Relaxed structures from a DFT study of atomic O adsorbed on Rh(211) precovered with 3.7 CHC per nm²

They can include metastable forms and reference structures, such as a clean host or a free molecule. Learned potentials proposed many of the starting structures, and made any amorphous part.

A slab (C8H4ORh72), relaxed in rev-vdW-DF2 with the first 36 atoms held:
85
Lattice="10.4379 0 0 -2.0876 10.227 0 0 0 22.5" pbc="T T F"
Rh 9.394 0.852 6
Rh 7.307 2.557 6
Rh 5.219 4.261 6
Rh 3.131 5.966 6
Rh 1.044 7.67 6
Rh -1.044 9.375 6
Rh 3.479 0 6.778
Rh 1.392 1.704 6.778
Rh -0.696 3.409 6.778
Rh 7.654 5.114 6.778
Rh 5.567 6.818 6.778
Rh 3.479 8.523 6.778
Rh 5.915 0.852 7.556
Rh 3.827 2.557 7.556
Rh 1.74 4.261 7.556
Rh -0.348 5.966 7.556
Rh 8.002 7.67 7.556
Rh 5.915 9.375 7.556
Rh 0 0 8.334
Rh 8.35 1.704 8.334
Rh 6.263 3.409 8.334
Rh 4.175 5.114 8.334
Rh 2.088 6.818 8.334
Rh 0 8.523 8.334
Rh 2.436 0.852 9.112
Rh 0.348 2.557 9.112
Rh 8.698 4.261 9.112
Rh 6.611 5.966 9.112
Rh 4.523 7.67 9.112
Rh 2.436 9.375 9.112
Rh 6.959 0 9.89
Rh 4.871 1.704 9.89
Rh 2.783 3.409 9.89
Rh 0.696 5.114 9.89
Rh -1.392 6.818 9.89
Rh 6.959 8.523 9.89
Rh 9.381 0.837 10.601
Rh 7.31 2.552 10.611
Rh 5.217 4.265 10.605
Rh 3.114 5.944 10.597
Rh 1.048 7.669 10.605
Rh -1.049 9.377 10.611
Rh 1.377 1.689 11.425
Rh 9.729 3.392 11.425
Rh 7.648 5.104 11.426
Rh 5.548 6.808 11.439
Rh 3.473 8.502 11.439
Rh 1.384 10.219 11.426
Rh 5.926 9.388 12.149
Rh 5.896 0.832 12.203
Rh 3.83 2.537 12.183
Rh 1.743 4.266 12.191
Rh -0.367 5.964 12.183
Rh 7.987 7.648 12.203
Rh 8.355 1.66 13.003
Rh 6.269 3.407 13.035
Rh 4.149 5.121 12.978
Rh 2.101 6.794 12.978
Rh -0.004 8.528 13.035
Rh 8.306 10.223 13.003
Rh 0.365 2.578 13.739
Rh 4.52 7.666 13.795
Rh 2.377 0.859 13.862
Rh 8.717 4.205 13.862
Rh 6.577 5.925 13.853
Rh 2.402 9.334 13.852
C 7.57 2.726 14.502
Rh 2.789 3.371 14.469
C 5.311 4.539 14.496
Rh 0.658 5.112 14.469
C 1.298 7.816 14.496
C -0.931 9.667 14.502
Rh 6.913 0.02 14.566
Rh 4.923 1.772 14.625
Rh -1.336 6.882 14.624
Rh 6.988 8.482 14.566
C 6.863 1.894 15.403
C 4.591 3.714 15.39
C 0.633 6.946 15.39
C -1.604 8.808 15.403
O 5.225 8.53 15.463
H 6.968 1.974 16.496
H 4.612 3.859 16.482
H 0.771 6.996 16.482
H -1.547 8.927 16.496

A slab (C8H4ORh72), relaxed in rev-vdW-DF2 with the first 36 atoms held:
85
Lattice="10.4379 0 0 -2.0876 10.227 0 0 0 22.5" pbc="T T F"
Rh 9.394 0.852 6
Rh 7.307 2.557 6
Rh 5.219 4.261 6
Rh 3.131 5.966 6
Rh 1.044 7.67 6
Rh -1.044 9.375 6
Rh 3.479 0 6.778
Rh 1.392 1.704 6.778
Rh -0.696 3.409 6.778
Rh 7.654 5.114 6.778
Rh 5.567 6.818 6.778
Rh 3.479 8.523 6.778
Rh 5.915 0.852 7.556
Rh 3.827 2.557 7.556
Rh 1.74 4.261 7.556
Rh -0.348 5.966 7.556
Rh 8.002 7.67 7.556
Rh 5.915 9.375 7.556
Rh 0 0 8.334
Rh 8.35 1.704 8.334
Rh 6.263 3.409 8.334
Rh 4.175 5.114 8.334
Rh 2.088 6.818 8.334
Rh 0 8.523 8.334
Rh 2.436 0.852 9.112
Rh 0.348 2.557 9.112
Rh 8.698 4.261 9.112
Rh 6.611 5.966 9.112
Rh 4.523 7.67 9.112
Rh 2.436 9.375 9.112
Rh 6.959 0 9.89
Rh 4.871 1.704 9.89
Rh 2.783 3.409 9.89
Rh 0.696 5.114 9.89
Rh -1.392 6.818 9.89
Rh 6.959 8.523 9.89
Rh 9.377 0.845 10.615
Rh 7.296 2.554 10.602
Rh 5.22 4.265 10.622
Rh 3.128 5.954 10.595
Rh 1.04 7.652 10.609
Rh -1.048 9.371 10.607
Rh 1.378 1.693 11.426
Rh 9.729 3.394 11.423
Rh 7.643 5.102 11.423
Rh 5.563 6.813 11.414
Rh 3.46 8.512 11.441
Rh 1.386 10.205 11.438
Rh 5.91 0.876 12.167
Rh 3.818 2.528 12.181
Rh 1.758 4.255 12.186
Rh -0.357 5.963 12.178
Rh 7.991 7.659 12.207
Rh 5.895 9.371 12.194
Rh 10.419 0.005 13.021
Rh 8.294 1.714 12.999
Rh 6.272 3.392 13.034
Rh 4.164 5.134 13.001
Rh 2.115 6.784 12.979
Rh 0.019 8.509 13.03
Rh 8.701 4.297 13.727
Rh 4.571 7.662 13.717
Rh 6.588 5.928 13.838
Rh 2.386 0.837 13.885
Rh 0.278 2.56 13.858
Rh 2.414 9.28 13.996
C 9.483 1.161 14.504
Rh 2.771 3.372 14.472
C 5.383 4.492 14.497
Rh 0.656 5.086 14.463
C 1.286 7.743 14.513
C -0.87 9.585 14.492
Rh 4.814 1.736 14.588
Rh -1.348 6.865 14.622
Rh 6.994 8.605 14.628
Rh 4.882 10.191 14.551
C 8.808 0.309 15.403
C 4.627 3.677 15.356
C 0.613 6.896 15.415
C -1.549 8.749 15.427
O 5.288 0.107 15.574
H 8.848 0.447 16.495
H 4.636 3.778 16.453
H 0.752 6.952 16.505
H -1.436 8.885 16.515

A slab (C8H4ORh72), relaxed in rev-vdW-DF2 with the first 36 atoms held:
85
Lattice="10.4379 0 0 -2.0876 10.227 0 0 0 22.5" pbc="T T F"
Rh 9.394 0.852 6
Rh 7.307 2.557 6
Rh 5.219 4.261 6
Rh 3.131 5.966 6
Rh 1.044 7.67 6
Rh -1.044 9.375 6
Rh 3.479 0 6.778
Rh 1.392 1.704 6.778
Rh -0.696 3.409 6.778
Rh 7.654 5.114 6.778
Rh 5.567 6.818 6.778
Rh 3.479 8.523 6.778
Rh 5.915 0.852 7.556
Rh 3.827 2.557 7.556
Rh 1.74 4.261 7.556
Rh -0.348 5.966 7.556
Rh 8.002 7.67 7.556
Rh 5.915 9.375 7.556
Rh 0 0 8.334
Rh 8.35 1.704 8.334
Rh 6.263 3.409 8.334
Rh 4.175 5.114 8.334
Rh 2.088 6.818 8.334
Rh 0 8.523 8.334
Rh 2.436 0.852 9.112
Rh 0.348 2.557 9.112
Rh 8.698 4.261 9.112
Rh 6.611 5.966 9.112
Rh 4.523 7.67 9.112
Rh 2.436 9.375 9.112
Rh 6.959 0 9.89
Rh 4.871 1.704 9.89
Rh 2.783 3.409 9.89
Rh 0.696 5.114 9.89
Rh -1.392 6.818 9.89
Rh 6.959 8.523 9.89
Rh 9.391 0.859 10.609
Rh 7.292 2.537 10.597
Rh 5.222 4.263 10.606
Rh 3.13 5.972 10.606
Rh 1.03 7.657 10.604
Rh -1.041 9.37 10.614
Rh 1.379 1.696 11.429
Rh 9.721 3.404 11.443
Rh 7.648 5.092 11.429
Rh 3.468 8.508 11.423
Rh 1.387 10.224 11.413
Rh 5.57 6.799 11.461
Rh 5.918 0.857 12.191
Rh 3.799 2.553 12.181
Rh 1.738 4.25 12.183
Rh -0.333 5.98 12.173
Rh 7.986 7.668 12.188
Rh 5.916 9.357 12.189
Rh 10.434 0.011 13.045
Rh 8.315 1.727 12.983
Rh 6.245 3.371 12.969
Rh 4.167 5.128 13.043
Rh 2.057 6.834 12.984
Rh 0.002 8.49 12.992
Rh 2.444 9.392 13.736
Rh 8.72 4.27 13.818
Rh 2.432 0.794 13.862
Rh 0.291 2.561 13.854
Rh 4.467 7.675 13.872
Rh 6.567 5.891 13.99
C 9.48 1.155 14.498
Rh 4.81 1.688 14.467
C 5.386 4.352 14.473
Rh 0.732 5.071 14.475
C 3.221 6.256 14.508
Rh 9.014 6.853 14.525
C -0.796 9.528 14.5
Rh 4.862 10.196 14.472
Rh 2.815 3.461 14.63
Rh 6.984 8.634 14.655
O 7.987 5.326 15.314
C 8.756 0.339 15.396
C 4.767 3.503 15.412
C 2.522 5.408 15.399
C -1.496 8.705 15.409
H 8.762 0.499 16.486
H 4.934 3.573 16.497
H 2.538 5.546 16.492
H -1.37 8.767 16.501

A slab (C8H4ORh72), relaxed in rev-vdW-DF2 with the first 36 atoms held:
85
Lattice="10.4379 0 0 -2.0876 10.227 0 0 0 22.5" pbc="T T F"
Rh 9.394 0.852 6
Rh 7.307 2.557 6
Rh 5.219 4.261 6
Rh 3.131 5.966 6
Rh 1.044 7.67 6
Rh -1.044 9.375 6
Rh 3.479 0 6.778
Rh 1.392 1.704 6.778
Rh -0.696 3.409 6.778
Rh 7.654 5.114 6.778
Rh 5.567 6.818 6.778
Rh 3.479 8.523 6.778
Rh 5.915 0.852 7.556
Rh 3.827 2.557 7.556
Rh 1.74 4.261 7.556
Rh -0.348 5.966 7.556
Rh 8.002 7.67 7.556
Rh 5.915 9.375 7.556
Rh 0 0 8.334
Rh 8.35 1.704 8.334
Rh 6.263 3.409 8.334
Rh 4.175 5.114 8.334
Rh 2.088 6.818 8.334
Rh 0 8.523 8.334
Rh 2.436 0.852 9.112
Rh 0.348 2.557 9.112
Rh 8.698 4.261 9.112
Rh 6.611 5.966 9.112
Rh 4.523 7.67 9.112
Rh 2.436 9.375 9.112
Rh 6.959 0 9.89
Rh 4.871 1.704 9.89
Rh 2.783 3.409 9.89
Rh 0.696 5.114 9.89
Rh -1.392 6.818 9.89
Rh 6.959 8.523 9.89
Rh 9.377 0.83 10.596
Rh 7.308 2.555 10.615
Rh 5.218 4.262 10.615
Rh 3.113 5.944 10.596
Rh 1.051 7.67 10.61
Rh -1.046 9.381 10.61
Rh 1.386 1.681 11.448
Rh 9.732 3.393 11.421
Rh 7.658 5.118 11.42
Rh 5.553 6.805 11.421
Rh 3.457 8.512 11.448
Rh 1.387 10.221 11.431
Rh 5.899 0.853 12.187
Rh 3.831 2.542 12.187
Rh 1.749 4.261 12.193
Rh -0.364 5.965 12.18
Rh 8.005 7.655 12.18
Rh 5.913 9.384 12.193
Rh 10.403 0.013 12.978
Rh 8.363 1.687 12.972
Rh 6.269 3.416 13.045
Rh 4.155 5.122 12.972
Rh 2.107 6.787 12.978
Rh -0.006 8.516 13.053
Rh 0.37 2.581 13.738
Rh 4.542 7.697 13.738
Rh 8.704 4.205 13.862
Rh 6.555 5.96 13.862
Rh 2.343 0.839 13.97
Rh 2.441 9.281 13.97
Rh 6.979 0.008 14.495
C 7.565 2.709 14.497
Rh 2.787 3.431 14.495
C 5.317 4.545 14.497
Rh 0.644 5.099 14.468
C 1.26 7.748 14.49
Rh 6.955 8.469 14.468
C -1.01 9.602 14.49
Rh -1.367 6.848 14.623
Rh 4.96 1.813 14.736
O 3.77 0.356 15.326
C 6.944 1.838 15.417
C 4.588 3.762 15.417
C 0.594 6.916 15.411
C -1.693 8.784 15.411
H 7.12 1.875 16.503
H 4.588 3.943 16.503
H 0.729 6.989 16.501
H -1.649 8.931 16.501
